First-principles data

r2SCAN run on Hf2ReRh [No. 225] finished: interband part of Im ε(ω) at a photon energy of 0.5 eV = 77, interband part of Im ε(ω) at a photon energy of 0.75 eV = 55, interband part of Im ε(ω) at a photon energy of 1 eV = 36, interband part of Im ε(ω) at a photon energy of 1.25 eV = 32, interband part of Im ε(ω) at a photon energy of 1.5 eV = 36, interband part of Im ε(ω) at a photon energy of 2 eV = 24
HSE06 run on Tl3ZnMn2F9 [P-3m1] finished: calculated energy gap = 4.54 eV